Computed values

MACE-MPA-0 (machine-learned potential) run on intermetallic BaPtInSn2 (No. 44) finished: lowest zone-center optical phonon frequency (negative if imaginary) = 48.66 1/cm
GGA-PBEsol run on TaRuAgNi (Pmmm) finished: average volume per atom = 14 Å³ per atom
PBEsol+D3 run on CdZn5S5Se (No. 156) finished: directional harmonic mean hole mass ⟨1/m_h*⟩⁻¹ = 0.431 m_0
PET-OMAD-S (machine-learned potential) run on zirconium platinum ruthenium silicide (Zr2PtRuSi2) (No. 31) finished: E_f = -1.1 eV atom⁻¹
HSE06 hybrid DFT run on intermetallic PtZn2Al (No. 194) finished: mean density of states in a window of roughly ±0.2 eV centred on E_F = 0.188 states/eV per atom
OFR2 run on intermetallic HfZrSn (No. 107) finished: E_f = -0.4 eV atom⁻¹
r2SCAN meta-GGA run on CuIn2 (P4/mmm) finished: lowest zone-center optical phonon frequency (negative if imaginary) = 67.61 1/cm
PET-MAD-S 1.6+D3(BJ) (machine-learned potential) run on tin(IV) sulfide (SnS2) (No. 166), +4.5% [1-100] uniaxial strain finished: strain-induced change in total energy = 15.03 meV atom⁻¹, tension-positive uniaxial stress = 4.560 GPa